Simulation summary

- Ba₂MnO₆Te [Fm3̄m]: r²SCAN+rVV10 (remark: not the ground state) calculated energy gap 0.96 eV